Cr1 Mg1 O7 P2 in No. 2, temperature: 600 | DFT-HSE06 (remark: without scattering by spins) | lattice thermal conductivity (LTC) along the highest-LTC direction, HSE06-BTE, 600 K 3.35 W/(m·K) | isotopically pure mean κ_L at 600 K (HSE06, BTE) 2.67 W/(m·K) | lattice thermal conductivity along the a axis at 600 K from the Boltzmann transport equation with HSE06 2.59 W/(m·K) | lattice contribution to the thermal conductivity along b at 600 K (Boltzmann transport, HSE06 hybrid functional) 3.15 W/(m·K) | κ_L along c at 600 K (HSE06, phonon BTE) 2.17 W/(m·K)
Cr2 O5 Si1 in No. 2, temperature: 600 | DFT-HSE06 (remark: without scattering by spins) | lattice thermal conductivity (LTC) along the highest-LTC direction, HSE06-BTE, 600 K 16.19 W/(m·K) | isotopically pure mean κ_L at 600 K (HSE06, BTE) 14.25 W/(m·K) | lattice thermal conductivity along the a axis at 600 K from the Boltzmann transport equation with HSE06 13.04 W/(m·K) | lattice contribution to the thermal conductivity along b at 600 K (Boltzmann transport, HSE06 hybrid functional) 14.37 W/(m·K) | κ_L along c at 600 K (HSE06, phonon BTE) 15.26 W/(m·K)